La2Sb (space group I4/mmm), tin-on-antimony substitution, sublattice concentration 1/10 by PET-OMAD-S (machine-learned potential) → ΔE_sub 0.7 eV